Computed values

Q: What does PET-OMat-S (machine-learned potential) give for a nanosheet of GaB<sub>3</sub>N<sub>2</sub>P<sub>2</sub> (in-plane uniaxial ε = +2%, ⊥ shortest lattice translation)?
A: The energy difference ΔE with respect to the unstrained lattice is 4.609 meV/atom and the σ<sub>2D</sub> (uniaxial, tensile positive) is 3.546 N/m.